Simulation summary

According to r²SCAN+D3(BJ), C12H8AuN5O3 (No. 5) (+0.75% (001) biaxial strain) has a first-shell C bond distance (max.) of 1.421 Å and a (001) out-of-plane strain of -0.611 %.

According to r²SCAN+D3(BJ), C9H5N (No. 2) (external pressure of 2 GPa) has a first-shell C bond distance (max.) of 1.406 Å and a relative volume change of -12.32 %.